{"formula": "Al12 Ca1 O19", "sg": "P63mc, No. 186", "xc": "r²SCAN", "shear modulus [GPa]": 113, "Young's modulus E [GPa]": 286, "negative ratio of transverse to axial strain": 0.26, "volumetric mass density [g/cc]": 3.79, "K [GPa]": 195, "elastic anisotropy index Aᵁ": 0.16, "experiment": "Al12 Ca1 O19 (hibonite, P63/mmc): density 3.69 g/cm³"}
{"formula": "K1 Na1 Se1", "sg": "Pnma, No. 62", "xc": "r2SCAN+rVV10", "shear modulus [GPa]": 15.2, "Young's modulus E [GPa]": 37.9, "negative ratio of transverse to axial strain": 0.25, "volumetric mass density [g/cc]": 2.85, "K [GPa]": 24.9, "elastic anisotropy index Aᵁ": 0.34}